Computed values

crystal, symmetry, system, theory, remark, result
TiHfW2N4, Pmm2, -, HSE06, -, N(E) within ~0.2 eV of E_F 0.171 states/eV per atom; spin polarization near the Fermi level -25.21 %; largest local magnetic moment (spin contribution) 0.151 Bohr magnetons
Cs₂N₃I, No. 127, -, r²SCAN, -, ρ_calc 3.936 g/cm³; mean nearest-neighbour (NN) spacing 2.346 Å; lattice parameter a 6.566 Å; c 8.507 Å; average nearest-neighbor distance around Cs (CN = 4) 3.288 Å
CdBe₂S₃, No. 119, -, PET-OMAD-S (machine-learned potential), -, V/N 17.2 Å³/atom
CaPdPtGe₂, No. 119, -, optB86b-vdW, -, E_f -0.73 eV atom⁻¹
FeB-type titanium monosilicide, No. 62, +1% biaxial strain parallel to (001), r²SCAN, -, electron-phonon coupling constant λ 0.127; electron MFP at 300 K 14.67 nm
SrAg₂GaIn, No. 44, -, PBEsol, -, "N(E) within ~0.2 eV of E_F 0.506 states/eV per atom; arithmetic mean of the Voigt and Reuss shear moduli 18.24 GPa; Hill Young's modulus E_H 49.65 GPa; Drude ħω_p (rms average over x, y and z) 5.290 eV; direction-averaged resistivity scaling figure of merit (ρ_0λ) 13.62 10⁻¹⁶ Ω m²; Poisson's ratio ν_H in the Hill approximation 0.361"
LuPdSi, No. 194, -, r²SCAN, -, E_f -0.95 eV atom⁻¹
3R-molybdenum diselenide, No. 160, -, PBEsol on HSE06 bands + spin-orbit coupling, doubtful: the differences between the cells may be largely numerical noise or rounding, hole mobility parallel to c at T = 300 K 119.1 cm²/(V s); component of the hole mobility tensor normal to the strained plane at 300 K 119.1 cm²/(V s)
MgY₃N, No. 221, -, optB86b-vdW, -, isotropic aggregate V_P 5.655 km s⁻¹; transverse wave speed c_T in a polycrystalline solid 3.339 km s⁻¹; θ_D from the mean sound velocity 388.8 K
K₅H₄F, No. 166, "[0001], [112̄0] shear strain component = +2.4%", HSE06, without LO-TO splitting, top zone-centre optical mode 804 1/cm
TiVSi, No. 129, under uniaxial strain of +2% in the [100] direction, N12, -, V/N 14.1 Å³/atom
GeSi₆C₇, No. 119, -, PBEsol, -, lowest zone-center optical phonon frequency (negative if imaginary) 148.2 1/cm